Pb<sub>3</sub>O<sub>2</sub>Br<sub>2</sub> in No. 62 was studied in r2SCAN+rVV10, where its average effective mass of the heavier carrier equals 3.44 m0. Li<sub>3</sub>YBi<sub>2</sub>Se<sub>2</sub>S<sub>4</sub> in No. 12 was studied in r2SCAN+D4, where its V/N equals 22 Å³/atom. HgCrO<sub>4</sub> in No. 14 was studied in r2SCAN+rVV10, where its V/N equals 14 Å³/atom. Within r2SCAN+rVV10, ordered Cs<sub>2</sub>TeSe<sub>1.5</sub>S<sub>0.5</sub> in No. 11 is found to have a V/N of 37 Å³/atom. Within vdW-DF-cx, monoclinic NaSbS<sub>2</sub> in No. 15 is found to have a magnetization M of 0.0 μB per atom. Within r²SCAN, TlNbWO6 in Ima2 is found to have a V/N of 16 Å³/atom. Within r²SCAN, Au<sub>3</sub>TlBi<sub>2</sub> in No. 187 is found to have a V/N of 26 Å³/atom. Lu<sub>3</sub>H<sub>2</sub>O<sub>3</sub>I in No. 160 was studied in HSE, where its theoretical minimum direct band gap equals 2.01 eV. Within r²SCAN, Th<sub>2</sub>C in No. 227 is found to have a flat-surface solar absorptance of 40 %, a Q<sub>LSP</sub> (−ε′/ε″) at 633 nm of 0.26, a reflectance R at λ = 633 nm of 59 %, a T<sub>vis</sub> (daylight, 10 nm thick film) of 28 %, a polarization contrast in reflectance at 633 nm of 0 points and an intermediate-to-maximum principal plasma frequency ratio of 1. Y<sub>2</sub>ScOsC<sub>4</sub> in No. 71 was studied in r²SCAN, where its enthalpy of formation equals -0.4 eV/atom. CaAg<sub>2</sub>HgCl<sub>6</sub> in No. 148 (temperature: 300) was studied in PET-OMAD, anharmonic (SCPH), static frequency at 300 K (on a structure that the potential relaxed and DFT didn't), where its static ω(Γ) of the lowest optical branch at T = 300 K (SCPH, MLIP) equals 27 cm^-1. Within r2SCAN+rVV10, BaIn<sub>2</sub>Sb<sub>2</sub> in No. 187 is found to have a theoretical energy band gap of 0.0 eV. Within PBEsol, at 300 K with vibrations, ThRuSi<sub>3</sub> in No. 107 is found to have a finite-temperature volume V at 300 K (DFT-PBEsol, vibrations included) of 17.48 Å³/atom. Ba<sub>2</sub>NH in No. 166 was studied in r²SCAN, where its theoretical energy band gap equals 1.6 eV. YSc<sub>2</sub>Se<sub>3</sub>Cl<sub>3</sub> in No. 59 was studied in r2SCAN+rVV10, where its energy separation between the highest and second-highest valence bands at the VBM k-point equals 0.44 eV, its minimum energy separation to the next conduction band for states near the CBM equals 0.00 eV, its smallest energy separation to the next band among states near the valence band maximum equals 0.22 eV, its energy of the lowest opposite-spin conduction state above the conduction band minimum equals 0.00 eV, its magnitude of the exchange splitting of the valence band edge equals 0.00 eV and its mean valence-band hole mass parallel to the layers equals 0.43 m0. Y2ScB2N3 in Cmmm was studied in r²SCAN, where its enthalpy of formation equals -1.6 eV/atom. Ni2Po2Cl in R-3m was studied in r²SCAN, where its enthalpy of formation equals -0.3 eV/atom. Within GGA-PBEsol, SrRhPdH<sub>3</sub> in No. 107 is found to have a magnetization M of 0.0 μB per atom. Within a learned potential, on a structure that the potential relaxed and DFT didn't, ScCuP<sub>2</sub> in No. 11 is found to have a mean atomic volume of the structure optimised with a machine-learned potential and not with DFT of 14.89 Å³/atom, a formation energy from a machine-learning potential on its own relaxed structure without DFT relaxation of -0.865 eV/atom and a MLP-predicted formation energy with respect to competing phases for a structure relaxed by the MLP only, without DFT of 14 meV/atom. Within r²SCAN, Sr<sub>3</sub>CdZn<sub>5</sub>O<sub>9</sub> in No. 9 is found to have a maximum thickness-shear electromechanical coupling coefficient k² of 24.1 %, a maximum effective transverse piezoelectric coefficient e<sub>31</sub>,f of 1.66 C/m2 and a largest ratio of the squared effective piezoelectric coefficient e<sub>31</sub>,f to the absolute permittivity of 22.7 GPa. Within HSE, LiBeH<sub>2</sub>(BH<sub>4</sub>) in No. 5 is found to have a theoretical minimum direct band gap of 6.33 eV. Within HSE, Ca<sub>2</sub>(CN<sub>2</sub>)F<sub>2</sub> in No. 10 is found to have a magnetization M of 0.0 μB per atom. Pd<sub>2</sub>AgCd in No. 139 was studied in GGA-PBEsol, where its V/N equals 16 Å³/atom. BeVO<sub>2</sub>(PO<sub>4</sub>) in No. 1 was studied in r²SCAN, where its enthalpy of formation equals -2.6 eV/atom. Within PBEsol, quasi-harmonic to first order, IrGe in No. 62 is found to have an orientationally averaged linear TEC α at T = 300 K (GGA-PBEsol) of 7.8 ppm/°C, a linear thermal expansivity α averaged from 300 K to 1000 K using the PBEsol functional of 8.2 ppm/°C, an average Grüneisen parameter at 300 K (PBEsol) of 1.67 and a (∂P/∂T)_V at 300 K from PBEsol of 4.30 MPa/K. Within r²SCAN, Li<sub>2</sub>Hg<sub>2</sub>In in No. 127 is found to have a width of the photon-energy interval showing hyperbolic behaviour of 0.00 eV, a CIELAB chroma of 5, a L* of 89, an a* (+ red, − green) of 4, a b* of 3 and a lowest plasma energy E<sub>p</sub> over electric-field directions of 6.50 eV. RbWOCl5 in P1 was studied in the Bethe-Salpeter equation (on r2SCAN's bands), where its S<sub>1</sub> exciton binding energy (BSE) equals 1.586 eV, its first bright exciton energy above S<sub>1</sub> equals 644 meV, its first bright exciton's total oscillator strength equals 0.20 per nm³ and its energy of the lowest singlet exciton relative to the lowest triplet equals 102.3 meV. LiTlMg<sub>2</sub>Te<sub>3</sub> in No. 156 was studied in G0W0 from r2SCAN, where its offset of the lowest direct bandgap above the fundamental bandgap in one-shot GW before excitonic corrections equals 0.50 eV. AgSr<sub>2</sub>BiS<sub>4</sub> in No. 65 was studied in HSE, where its theoretical energy band gap equals 1.5 eV. K<sub>2</sub>NiF<sub>5</sub> in No. 14 was studied in r2SCAN+U, where its magnetization M equals 0.0 μB per atom. ordered Hg<sub>0.25</sub>Zn<sub>0.75</sub> in No. 63 was studied in r²SCAN, where its V/N equals 17 Å³/atom. Within DD-RSH-CAM with spin-orbit coupling, CdIn<sub>4</sub>I<sub>2</sub>Br<sub>4</sub> in No. 128 is found to have a theoretical minimum direct energy gap less the fundamental gap with the dielectric-dependent range-separated hybrid DD-RSH-CAM of 0.00 eV.